* *CHCHCHCHCCC + *O → *CCHCHCHCCC + *OH on Mo(110): rev-vdW-DF2 (remark: not checked against measurements) surface reaction energy ΔE, each adsorbate in its own cell 0.69 eV
* SiO<sub>2</sub>(0001) (α-quartz, 9.7 geminal SiOH/nm²), etch step (*O)SiCl3 + HCl(g) + H2O(g) → *OH + H2O(g) + SiCl4(g) (HCl breaking the last Si-O back bond, with H2O as the proton's relay; once the site has reacted with 1 HCl), 1.44 nm² cell: HSE06-D3(BJ)//r²SCAN+rVV10 with a CCSD(T) cluster correction (remark: not checked against measurements) energy of the separated products relative to the separated reactants 0.17 eV, final-state energy relative to the separated reactants (products still adsorbed) -0.39 eV, combined desorption energy of the two volatile products 0.57 eV
* reaction HI* + F* → HF* + I* on Ru(0001) precovered with 11.8 O per nm², 1.02 nm² cell: RPBE//rev-vdW-DF2 (remark: not checked against measurements) surface reaction energy ΔE, each adsorbate in its own cell -1.30 eV